First-principles data

[MS2] SnGe₂S₆ (space group #5) (remark: doubtful: it includes the strain energy of another functional's geometry): heat of formation = -0.34 eV/atom